Calculations on Mn2Rh5ZnB2 [P4/mbm] with DFT (r2SCAN) yield an average QTAIM atomic volume of Mn of 10.8 Å3, an average QTAIM atomic volume of Rh of 15.7 Å3, an average QTAIM atomic volume of Zn of 10.8 Å3 and an average QTAIM atomic volume of B of 6.6 Å3.
Calculations on BaRhP [P213] with DFT (r2SCAN) yield a computed energy gap of 0.0 eV.
Calculations on the 121Sb Mössbauer spectrum of CaCu6Sb2 [P4/mmm] with DFT (r2SCAN) yield an isomer shift (IS) at the Sb site relative to InSb of 0.34 mm/s, an e²qQ for Sb of -8.24 mm/s, an EFG V_zz (Sb) of 18.8 ×10²¹ V/m² and a (V_xx − V_yy)/V_zz at the Sb site of 0.00.
With DFT (r2SCAN), we obtain for Nb2Mn3Ga [C2] a volume of 15 Å^3/atom.